According to CHGNet 0.3.0 (machine-learned potential), CuAg3V4O12 [Immm] (-1.5% biaxial strain in the (001) plane) has a volume of 10.4 Å³ per atom.
At the PET-MAD-S 1.6 (machine-learned potential) level, francium potassium silver antimonide (FrK2Ag3Sb2) [No. 166] shows a bulk modulus of 20 GPa.
According to r2SCAN, the Nb-Cu-Co compound NbCuCo [No. 194] has a volume of 13.2 Å³ per atom.
At the r2SCAN level, Ag2CuIn4 [C2/m] shows a lattice constant a of 12.49 Å, a lattice constant b of 4.365 Å, a lattice constant c of 5.756 Å, a density of 8.279 g/cm³, a mean distance to the nearest neighbour of 2.687 Å and a β of the conventional cell of 109.2 °.
At the PBEsol level, cesium calcium bismuth bromide (CsCaBiBr6) [No. 163] shows a volume of 41.8 Å³ per atom.
At the SevenNet-0+D3(BJ) (machine-learned potential) level, GaSBr [Amm2] (remark: doubtful: it relaxed to a cell whose proportions differ from the given one's by over 8%) shows a volume of 28.0 Å³ per atom.
At the r2SCAN level, the Co-Pd-Ni compound Co6Pd5Ni [No. 71] shows a magnetic moment of 1.22 μB per atom.
According to PBEsol, copper cadmium titanium selenide (Cu2CdTiSe4) [No. 25] has a volume of 22.9 Å³ per atom.
According to PET-OMat-S (machine-learned potential), Sn2Si4GeC [No. 6] (at 3 GPa) has a volume of 20.5 Å³ per atom.
According to LDA, the Mn-Ni-Zn compound MnNiZn6 [No. 139] (at 6 GPa) has a density of states within about 0.4 eV of the Fermi level of 0.399 states/eV per atom and a largest spin moment on one atom of 2.169 μB.
At the MACE-MPA-0 (machine-learned potential) level, Co4Ni5In [P4/mmm] shows a volume of 11.9 Å³ per atom.
According to PBEsol, titanium nickel germanide (TiNiGe) [No. 189] has a volume of 13.5 Å³ per atom.